Task: estimate the LDA (VWN) result for CdCo2Ge (space group Fm-3m, cubic).
Answer: net magnetic moment μ 0.06 Bohr magnetons per atom